formula  symmetry  system  method  density of states within about 0.4 eV of the Fermi energy [states/eV per atom]
RhPtAl2  P4/mmm, no. 123  neutral Pt monovacancy (V_Pt), -2.25% biaxial strain in the (001) plane, 32-atom supercell  PBEsol  0.429